DFT results

urea (CH4N2O) in P-421m, at 3 GPa | DFT-LDA | hole mass (harmonic mean over directions): 3.722 m_e